First-principles data

We ran PET-OMat-S (machine-learned potential) on Au5Sn (space group R32) (under biaxial strain of +0.75% in the (0001) plane) and found that its strain-induced change in total energy is 0.525 meV atom⁻¹ and its average in-plane stress (tensile positive) is 0.578 GPa.
We ran PET-OMAD-S (machine-learned potential) on stannite-type Cu2CdSnTe4 (under biaxial strain of +1.2% in the (001) plane) and found that its strain-induced change in total energy is 1.199 meV atom⁻¹ and its average in-plane stress (tensile positive) is 0.552 GPa.
When TaW7 (space group C2/m) (under biaxial strain of -2.25% in the (001) plane) is calculated with EAM (force field), the strain-induced change in total energy is 27.94 meV atom⁻¹ and the average in-plane stress (tensile positive) is -12.63 GPa.
When Ti3Al5 (space group Pmmm) (uniaxial strain ε = +2% along [100]) is calculated with EAM (force field), the strain-induced change in total energy is 2.414 meV atom⁻¹ and the longitudinal stress in uniaxial tension (+) or compression (−) is 2.324 GPa.
When FeGa2Te4 (space group P-42m) (-1% biaxial strain in the (001) plane) is calculated with MACE-MPA-0 (machine-learned potential), the strain-induced change in total energy is 0.943 meV atom⁻¹ and the average in-plane stress (tensile positive) is -0.486 GPa.
When FeCoPt2 (space group Cmmm) (+1.5% shear strain between [001] and [010]) is calculated with EAM (force field), the strain-induced change in total energy is 0.837 meV atom⁻¹ and the σ_shear is 1.393 GPa.
When CuAlTe2 (space group P3m1) (-3% biaxial strain in the (0001) plane, other dimensions held) is calculated with GGA-PBE, the strain-induced change in total energy is 19.46 meV atom⁻¹ and the average in-plane stress (tensile positive) is -3.993 GPa.
We ran PET-OMAD-S (machine-learned potential) on ordered Ge0.3Si0.7 (space group Cm) (uniaxial strain ε = +1.2% along [100]) and found that its strain-induced change in total energy is 1.213 meV atom⁻¹ and its longitudinal stress in uniaxial tension (+) or compression (−) is 1.537 GPa.